Computed values

Q: What does r2SCAN give for CaCeGa4 (P6/mmm)?
A: The ΔH$_{f}$ is -0.67 eV per atom.

Task: estimate the r2SCAN result for Cu$_{4}$ZnFeGe$_{2}$S$_{8}$ (Amm2).
Answer: magnetic moment 0.00 Bohr magnetons per atom

Task: estimate the r2SCAN result for PbGd$_{2}$O$_{2}$ (I4/mmm).
Answer: shear modulus μ 33 GPa and E 85 GPa

Q: What does r2SCAN+rVV10 give for RbOH·3H$_{2}$O (P1)?
A: The average volume per atom is 9.0 Å³ per atom.

Task: estimate the r2SCAN result for ordered K$_{0.5}$Na$_{0.5}$AuS$_{2}$ (P4/m).
Answer: ΔH$_{f}$ -0.64 eV per atom

Q: What does r2SCAN+U+rVV10 give for CuMnCl$_{3}$ (R$\bar{3}$)?
A: The average volume per atom is 20.9 Å³ per atom.

Q: What does r2SCAN give for MgSiF6 (R-3)?
A: The high-frequency dielectric constant ε$_{∞}$ (r2SCAN) is 1.88.

Task: estimate the r2SCAN result for MnNi3 (I4/mmm).
Answer: density 8.54 g/cm^3, energy above the convex hull of competing phases 70 meV per atom, energy of cohesion 4.43 eV per atom and DOS at E$_{F}$ 0.91 per eV per atom

Q: What does r2SCANh give for NaBiO$_{2}$ (C2/c)?
A: The computed bandgap is 2.14 eV.

Q: What does r2SCAN give for Si$_{2}$O(SO$_{4}$)$_{3}$ (R$\bar{3}$c)?
A: The magnetic moment is 0.00 Bohr magnetons per atom.

Task: estimate the r2SCAN result for Ho$_{3}$Hg (Pm).
Answer: density 10.37 g/cm^3 and DOS at E$_{F}$ 0.82 per eV per atom

Q: What does PBE give for Ba$_{2}$AuAlGe$_{2}$ (Pmma)?
A: The ΔH$_{f}$ is -0.59 eV per atom.